formula, symmetry, case, theory, remark, result, observed
ordered ZrTe0.5S0.5, Pmc21, -, OFR2, -, volume 22.0 Å³ per atom, -
Ba2Al6BiSb, Amm2, -, r2SCAN, -, density of states within about 0.2 eV of the Fermi level 0.330 states/eV per atom, -
L10 NiFe, -, uniaxially strained by -1.5% along [100], MACE-MPA-0 (machine-learned potential), -, lowest optical phonon at the zone centre (negative if imaginary) 168.7 cm⁻¹, -
MgZn5Se6, P3m1, -, MACE-MPA-0+D3(BJ) (machine-learned potential), -, shear modulus (Hill average) 23.18 GPa; Young's modulus (Hill average) 61.90 GPa; elastic constant C11 95.21 GPa; elastic constant C12 51.26 GPa; elastic constant C13 38.54 GPa; elastic constant C33 116.6 GPa, -
Na2LiRhH6, Fm-3m, -, PBEsol, -, formation energy -0.40 eV per atom, -
InAl2BAs4, R3m, -, vdW-DF3-opt2, doubtful: it includes the strain energy of another functional's geometry, formation energy -0.09 eV per atom, -
ScHf3Ti2, Amm2, -, HSE03, -, bulk modulus 101 GPa, -
anti-La2O3-type Mg3N2, -, -, r2SCAN, -, density 2.931 g/cm³; mean distance to the nearest neighbour 2.121 Å; lattice constant a 3.416 Å; lattice constant c 5.659 Å; mean distance from the Mg site to its first shell of neighbours 2.229 Å, "Mg3N2 (body-centred cubic, Ia-3): density = 2.71 g/cm³"
BaSr2Mg, P4/mmm, -, HSE06, -, density of states within about 0.2 eV of the Fermi level 1.047 states/eV per atom; mean Fermi velocity 3.087 10⁵ m/s; shear modulus (Hill average) 7.51 GPa; Young's modulus (Hill average) 18.79 GPa; elastic constant C11 23.19 GPa; elastic constant C12 3.29 GPa, -
Pb3CdTe4, C2/m, -, HSE06, -, calculated smallest direct gap 1.462 eV, -
TiNi3, Pm-3m, in the TiRh3 lattice, GAM, -, density of states within about 0.2 eV of the Fermi level 1.145 states/eV per atom; mean Fermi velocity 1.147 10⁵ m/s; largest spin moment on one atom 0.000 μB, -
LiC2N2Br, C2/m, -, PBEsol, -, hole mass (harmonic mean over directions) 1.454 m_e; shear modulus (Hill average) 12.23 GPa; Young's modulus (Hill average) 30.70 GPa; Poisson's ratio (Hill average) 0.255; longitudinal speed of sound in a polycrystal 3.952 km/s, -
ordered Ge0.3Si0.7, R3m, -, Tersoff (force field), -, bulk modulus 91 GPa, -
Ag2MgHgF6, R-3, -, r2SCAN, doubtful, hole mass (harmonic mean over directions) 8.740 m_e, -
fluorite-type CoSi2, -, "ε_biax = +2% in the (001) plane, all other strains zero", PBEsol, -, "density of states within about 0.2 eV of the Fermi level 0.362 states/eV per atom; mean Fermi velocity 7.196 10⁵ m/s; Drude plasma energy (mean over directions) 6.265 eV; Drude plasma energy (in the basal plane) 6.316 eV; Drude plasma energy (along c) 6.162 eV; resistivity times mean free path, ρλ (mean over directions) 9.432 10⁻¹⁶ Ω m²", unstrained CoSi2 (Fm-3m): plasma energy = 5.8 eV (optical)
K4Au4Se2TeS, Imm2, -, r2SCAN, without LO-TO splitting, highest zone-center phonon 323 cm⁻¹, -
Si4GeC3, P-43m, -, HISS+SOC, -, calculated band gap 0.00 eV, -
MAX-phase V2GeC, -, -, r2SCAN, -, volume 11.7 Å³ per atom, -
Ti2MoNi, P4/mmm, -, PET-OMat-S (machine-learned potential), -, lowest optical phonon at the zone centre (negative if imaginary) 117.9 cm⁻¹, -
Ba4AsI5, C2/m, -, HSE06, -, calculated smallest direct gap 2.366 eV, -
Na2SiGeH6, Pm, -, MACE-MPA-0+D3(BJ) (machine-learned potential), -, shear modulus (Hill average) 9.49 GPa; Young's modulus (Hill average) 24.64 GPa; Poisson's ratio (Hill average) 0.298; longitudinal speed of sound in a polycrystal 4.115 km/s; transverse speed of sound in a polycrystal 2.206 km/s; elastic Debye temperature 311.9 K, -
ordered Mg0.4Zn0.6Te, I-4m2, uniaxially strained by +1.5% along [110], r2SCAN, -, static dielectric constant 9.3, -
SrBiS2Cl, C2/m, -, GW (G₀W₀@r2SCAN), -, calculated smallest direct gap 3.240 eV, -
Cs2Au6Se3S, Cm, -, r2SCAN, -, lowest optical phonon at the zone centre (negative if imaginary) 15.97 cm⁻¹, -